Computed values

appearance of Cl⁺ from gaseous WCl$_{2}$Br$_{3}$ under electron impact (co-products: WClBr$_{3}$ + 2 e⁻)
functional: CCSD(T)//ωB97X-D3(BJ)
remark: not checked against measurements; some of this molecule's thresholds have a large triples correction
thermochemical threshold energy at 0 K: 15.55 eV

2H-AlN, Ga–Zn defect pair (Ga$_\text{Al}$–Zn$_\text{Al}$), charge 0, spin 1/2, about Cs symmetry, nucleus: N with 3 Al at 1.90 Å and 1 Zn at 2.21 Å, with the most spin
functional: PBEsol on HSE06 geometries
isotropic ¹⁴N hyperfine coupling a: 11.0 MHz
axial ¹⁴N hyperfine coupling b (A∥ = a + 2b): 19.2 MHz
quadrupole coupling eQVzz/h of ¹⁴N: 3.66 MHz
net spin on the atom (in its Voronoi cell): 0.404 electrons

(100) germanium substrate, originally bare with buckled dimers in a p(2×2) pattern, that has taken up 1.6 × 10¹⁴ HF/cm², recoil ejection of F from the surface, outermost F atom with 1 F-Ge bond to the surface, recoil along the outward surface normal, 1.28 nm² cell, 0 K
functional: DFT (r2SCAN)
length of its F-Ge bond to the surface (before the kick): 1.78 Å
Bader charge of the kicked F (before the kick): -0.68 e

one F atom replacing one O atom in a-Ga$_{2}$O$_{3}$, O site, originally CN = 3 with r(O–Ga) = 1.83, 1.90, 1.93 Å
functional: hybrid DFT (HSE06)
remark: a learned potential made the glass; not checked against measurements; one site in one model
Fermi level, counted upwards from the conduction band minimum, at which the ion takes two electrons and parts into a neutral O vacancy and a distant ion (charge +1): -0.21 eV

uncoated hexagonal La$_{2}$O$_{3}$ (0001), ordered monolayer of the carboxylic acid C5H10O2 (R-COOH → RCOO* + H*, R = butyl, H* on a surface anion), areal density 2.99 nm⁻², 2-molecule supercell
functional: optB88-vdW on rev-vdW-DF2 geometries
remark: not checked against measurements; includes a rearrangement of the surface
reaction energy per molecule (from the uncoated surface and the gas, negative if favourable): -2.32 eV

baddeleyite-type HfO$_{2}$, In–Y defect pair (In$_\text{Hf}$–Y$_\text{Hf}$), charge -1, spin 1/2, about C1 symmetry, nucleus: Hf with 7 O at 2.03 to 2.24 Å, 2.13 Å from the atom with the most spin
functional: PBEsol on HSE06 geometries
remark: this charge is never the stable one
net spin on the atom (in its Voronoi cell): -0.009 electrons

amorphous In-Zn oxide (In:Zn = 1:1), Zn atom (bonded to 4 O and 1 H; to 4 O without the defect; 1.74 Å from the defect) at an O vacancy holding one H (charge -1; as H on metal; the missing O was bonded to 1 In and 2 Zn; nearest metals Zn at 1.7 Å, Zn at 1.9 Å, In at 2.1 Å, Zn at 3.3 Å and Zn at 3.5 Å)
functional: LAK on r²SCAN geometries
remark: such values missed their lab check; a learned potential made the glass; it may ionize in a larger cell; metals trap two of the electrons, and in HSE06 such forms are almost never as stable as charge +1
quadrupole coupling C_Q of ⁶⁷Zn: -23.4 MHz

amorphous In-Ga-Zn-O (In:Ga:Zn = 1:4:1), O atom (bonded to 1 In and 2 Ga; 2.52 Å from the defect) (the lower in coupling of 2 such) at an O vacancy holding one H (charge -1; as H on metal; the missing O was bonded to 1 In and 2 Ga; nearest metals Ga at 1.8 Å, Ga at 2.0 Å, In at 2.5 Å, Zn at 3.3 Å and Ga at 3.4 Å)
functional: DFT (r2SCAN)
remark: such values missed their lab check; a learned potential made the glass; it may ionize in a larger cell; metals trap two of the electrons, and in HSE06 such forms are almost never as stable as charge +1
quadrupole coupling C_Q of ¹⁷O: 4.84 MHz
field-gradient asymmetry η: 0.34